Computed values

| Compound | Symmetry | Case | Functional | Remark | Result |
|---|---|---|---|---|---|
| gaseous MoO2Cl(NEtMe) | - | name: chloro(ethylmethylamido)dioxomolybdenum | ωB97M-V//ωB97X-D3(BJ) | the ion is at best metastable | energy of the relaxed cation relative to the cation at the neutral geometry -0.54 eV |
| single Mn adatom on a free-standing pristine 1T-SnS₂ monolayer | - | - | rev-vdW-DF2 on r²SCAN+rVV10 geometries | the same calculation in r2SCAN+rVV10 missed its lab check | E_b at the lowest-energy site, relative to the free atom (positive = bound) 3.42 eV; ΔE_TS for atom permeation, referenced to the gas-phase atom -1.10 eV |
| gaseous SbH3⁻ | - | doublet, anion of: antimony trihydride | ωB97X-D3(BJ) | the ion is at best metastable | vibrational zero-point energy 0.387 eV |
| gaseous Mg(NMe2) | - | name: (dimethylamido)magnesium | PBE0-D3(BJ)//ωB97X-D3(BJ) | not checked against measurements | ionization energy without geometry relaxation 7.17 eV; EA_v 1.03 eV; adiabatic EA 1.14 eV; anion vertical electron detachment energy (VEDE) 1.16 eV |
| outward diffusion of O at the Al/Rh-terminated RhAl(110) surface | - | the most weakly bound atom of an adsorbed layer of 5.3 O atoms/nm² (4 per cell), with the others left on the surface, from its most stable site up to 2.15 Å deep to that on the surface | rev-vdW-DF2 + harmonic transition-state theory | not checked against measurements | decadic logarithm of the 200 °C rate coefficient in s⁻¹ 11.6; decadic logarithm of the 300 °C rate coefficient in s⁻¹ 11.8; decadic logarithm of the 400 °C rate coefficient in s⁻¹ 12.0 |
| aqueous cleavage of the Si-Sb bond of SiH2(OH)-SbH2 (a cluster model of antimony-doped silicon) by water | - | extra explicit H2O: 3, medium: pure water, mechanism: direct with no adduct | r²SCAN-D4/SMD//B3LYP-D4 | this method missed its lab check | ΔG‡(25 °C, largest rise from reactants or any earlier minimum) 55.7 kJ mol⁻¹; log10 of the per-bond transition state theory rate in s⁻¹ at 25 °C in pure H2O 3.0 |
| tetragonal (P42/nmc) ZrO2 with La on 6.25% of the cation sites and Nb on 6.25% of the cation sites | - | stress-free, one quasi-random Zr28La2Nb2O64 cell | r²SCAN+rVV10 | - | effective coordination number of La 7.9; average first-shell bond length of La 2.414 Å; effective coordination number of Zr 6.6; average first-shell bond length of Zr 2.153 Å; effective coordination number of Nb 4.3; average first-shell bond length of Nb 1.919 Å |
| one Li adatom on free-standing monolayer h-BN with a four-atom hole (one N and its three neighbours) whose 6 rim atoms are replaced by O | - | - | HSE06+rVV10 on r²SCAN+rVV10 geometries | the same calculation in r2SCAN+rVV10 missed its lab check | E_b at the lowest-energy site, relative to the free atom (positive = bound) 0.98 eV; ΔE_min (ref. adatom on pristine sheet) -0.84 eV |
| H_i in amorphous InGaZnO₄ with a low mass density of 5.53 g/cm³ | - | charge +1 (hydroxyl), O–Zn bond length 2.12 Å, O–In 2.17 and 2.21 Å, H to next O 1.85 Å | r²SCAN | a learned potential made the glass; this method's wavenumbers just missed their lab check | O-H stretching vibration wavenumber without anharmonic correction 3338 cm-1; length of the O–H bond 0.986 Å; QTAIM charge of H 0.61 e |
| fluorinated wurtzite ZnO(101̄0) with 11.9 F/nm² | - | ligand transfer F* + GaCl3 → Cl* + GaFCl2, which hands Cl to a top Zn atom (originally bonded to 4 F and 1 O), 1.34 nm^2 surface supercell | rev-vdW-DF2//r²SCAN+rVV10 | not checked against measurements; a surface atom is also pulled from its site; the surface is metastable, as it has a lower form | reaction energy from the separated reactants to the adsorbed products, before desorption -1.00 eV |
| CCC(C)O* → CCO* + C2* on Ru(101̄1) | - | - | rev-vdW-DF2 | - | C–C distance at the transition state (breaking bond) 2.17 Å; modulus of the imaginary harmonic frequency of the transition structure on a rigid slab 362 cm-1; net Bader charge of the adsorbate at the transition state -1.27 e; zero-point energy correction to the forward activation energy -0.03 eV |
| bilayer of MoSSe (S-Mo-Se from the bottom) sliding from AbA BaB to AbA CbC stacking | - | stacking notation starts at the bottom, capitals mark anions | r²SCAN+rVV10 | - | lattice constant (fixed at the monolayer value) 3.236 Å |
| amorphous oxide with a metal composition of In:Ga:Zn = 2:3:1 | - | Ga atom (neighbours O at 1.81, 1.81 and 1.83 Å; nearest metal Ga at 3.12 Å; 1.88 Å from the defect) at an O vacancy holding one H (charge 0; as H on metal; the missing O was bonded to 1 In and 2 Ga; nearest metals Ga at 1.8 Å, Ga at 1.9 Å, In at 2.2 Å, Ga at 3.5 Å and Ga at 3.8 Å) | HSE06 on r²SCAN geometries | a learned potential made the glass; this form is never the stable one in HSE06 | spin-up minus spin-down s-electron count in the atomic PAW sphere 0.020 electrons; on-site p spin magnetisation within the PAW radius 0.046 electrons; on-site d spin population (PAW sphere) 0.012 electrons |
| Al in place of Ga at the 180° domain wall on (10-10) in wurtzite GaN | - | the zigzag inversion boundary IDB*, charge 0, one defect per 99 Å² of wall | HSE06 on r²SCAN+rVV10 geometries | not checked against measurements | binding energy between defect and domain wall, E_b > 0 for attraction 0.054 eV; absolute value of the defect energy difference between the two domains 0.000 eV |
| Sc-doped tetragonal (P42/nmc) HfO₂ with Sc on 6.25% of cation sites and compensating vacancies on 1.56% of O sites | - | epitaxial constraint: polar phase (001), biaxial strain -2%, orientation of lowest energy for this phase, 1 SQS, Hf₃₀Sc₂O₆₃ | r²SCAN+rVV10 | - | effective coordination number of Sc 6.6; average first-shell bond length of Sc 2.156 Å; effective coordination number of Hf 6.9; average first-shell bond length of Hf 2.133 Å; effective coordination number of O 3.5; average first-shell bond length of O 2.134 Å |
| amorphous HfO₂ surface bearing 6.7 OH groups per nm² | - | reaction OH* + pyrrole → NC4H4* + H2O, simulation cell cross-section 1.19 nm² | ωB97M-V//r²SCAN+rVV10 | r2SCAN+rVV10 missed its lab check on barriers; an approximate top, which may be no true saddle; one patch of a glass that a learned potential made | activation barrier from the adsorbed state 0.66 eV; E_TS − E(separated reactants) -0.30 eV |
| rutile tin(IV) oxide | #136 | nitrogen-on-oxygen substitution, charge +3, spin 1, about C1 symmetry, nucleus: O with 3 Sn at 2.06 to 2.15 Å, 2.7 Å from the atom with the most spin | r²SCAN on HSE06 geometries | this charge is never the stable one | nuclear quadrupole coupling constant of ¹⁷O 6.45 MHz; ∫(ρ↑ − ρ↓) dV over the atom's Voronoi cell 0.058 electrons |
| otherwise clean Si (001)-2×1 surface with −1.5% in-plane lattice strain | - | reaction H* + H* → H2(g) (recombinative desorption) at neighbouring atoms of two dimers in one row (Si-H and Si-H), periodic surface cell, 2.29 nm² | r²SCAN+rVV10 | this method missed its lab check on barriers; a state with two lone dangling bonds may have a lower, spin-polarized form | activation energy 2.13 eV; reverse barrier from the adsorbed products 0.31 eV |
| hexagonal pentatitanium trisilicide (Ti₅Si₃) | #193 | oxygen at an interstitial site, most favorable position, O 6-fold coordinated by Ti | r²SCAN | - | minimum O-Ti distance 2.19 Å; distance from O to the nearest ideal Ti lattice site 2.26 Å |
| polar orthorhombic (Pca21) Hf0.5Zr0.5O2 with Lu on 12.5% of the cation sites and compensating vacancies on 3.12% of the O sites | - | stress-free, one quasi-random Hf14Zr14Lu4O62 cell, single domain, axis 1 the long one and 3 along the polarization as counted from fluorite | r²SCAN+rVV10 | not checked against measurements | C44 74 GPa; C55 65 GPa; C66 100 GPa |
| moly disilicide (MoSi₂) | - | (1 1 1̄) free surface, C11b structure, unreconstructed, vicinal to (110), third lowest-energy edge termination in PBEsol at midway chemical potentials, whose least coordinated atom is Mo with 5 neighbours, with 1 fewer Si atom per period than the crystal and its terraces would have | r²SCAN+rVV10 on rescaled PBEsol geometries | not checked against measurements; run without spin, though a magnetic state lies lower | surface energy γ (chemical potentials midway between the pure elements' limits) 3.1 J/m² |
| hydroxylated α-Al₂O₃(0001) surface (15.3 bridging OH nm⁻²) | - | reaction O-H* + O-WCl4* → (O)2WCl3* + HCl (later ligand exchange; following O-H* + WCl5 → O-WCl4* + HCl; the grafted W is bonded to one O of the surface), periodic surface cell, 1.37 nm² | rev-vdW-DF2//r²SCAN+rVV10 | not checked against measurements | reaction energy to the separated products 0.49 eV; reaction energy to separated products at the most favourable site found 0.32 eV; pre-desorption reaction energy (to adsorbed products) 0.07 eV; E_des (product) 0.42 eV |
| amorphous SiO₂ surface bearing 4.1 OH groups per nm² | - | reaction Ru(tmm)(CO)3 → Ru(tmm)(CO)2* + CO (Ru(tmm)(CO)3 = tricarbonyl(trimethylenemethane)ruthenium) at a full inhibitor layer of benzotriazole (bound by benzotriazole + OH* → C6H4N3* + H2O; 2.1 per nm²), A = 1.45 nm², P = 10 Pa | transition-state theory on ωB97M-V//r²SCAN+rVV10 | not checked against measurements; an unconfirmed saddle; one patch of a glass that a learned potential made; the slab has a lower form; with estimated vibrations | common logarithm of the forward reaction rate coefficient (per second, from the adsorbed state) at 250 °C -7.1 |
| orthorhombic iridium monosilicide (IrSi) | #62 | freestanding [100]-oriented nanowire, 0.95 nm in diameter,, wire stoichiometry Ir₁₄Si₁₄, 28 atoms in the 1D unit cell, temperature 300 K, axial current flow | RPBE on rescaled r²SCAN geometries | not checked against measurements | ballistic conductance at E − E_F = -0.2 eV 4.27 G₀; ballistic conductance at E − E_F = -0.1 eV 2.52 G₀; ballistic conductance at E − E_F = +0.1 eV 2.92 G₀; ballistic conductance at E − E_F = +0.2 eV 2.11 G₀ |